Si_2Ge≡Ge• dangling bond with added F, near the SiO₂/relaxed Si₀.₇₅Ge₀.₂₅(001) interface, 1.4 angstroms inside the Si₀.₇₅Ge₀.₂₅ from interface 1 / HSE (remark: one site in one model; the site was built around H, so may be tight; a lower structure may be missing; not checked against measurements) / passivation reaction energy Er (products minus reactants) using F₂ molecules as the reference, with the Fermi level halfway between the Si₀.₇₅Ge₀.₂₅ band edges -3.69 eV / passivation reaction energy (negative if exothermic) from HF, releasing 1/2 H₂, Fermi level at mid-gap of Si₀.₇₅Ge₀.₂₅ -0.78 eV